DFT results

Q: What does GFN1-xTB (tight binding) give for Mo2SSe3 [P-6m2] ((0001) plane strained biaxially by -1%) (remark: doubtful: it relaxed to a cell whose proportions differ from the given one's by over 8%)?
A: The average electron effective mass is 1.79 m_0.

Q: What does PBE+D3(BJ) give for Mg3Zn5O8 [P3m1] ((11-20) plane strained biaxially by +2%)?
A: The average electron effective mass is 0.26 m_0.

Q: What does GLLB-SC give for MgZnHf2O6 [R3] (-2.4% biaxial strain in the (0001) plane)?
A: The average electron effective mass is 0.49 m_0.

Q: What does TPSS give for InAu7O4 [C2/m]?
A: The average electron effective mass is 0.77 m_0.